Simulation summary

MgTi2VO6 (R3); r2SCAN+U; volume: 10.3 Å³/atom
NaLi4AuO4 (C2/m); DFT (r2SCAN); electrons per atom (filled shells, Au 5d): 8.8; band centre from the valence band top (filled shells, Au 5d): -4.03 eV; electrons per atom (filled shells, O 2p): 5.3; band centre from the valence band top (filled shells, O 2p): -2.09 eV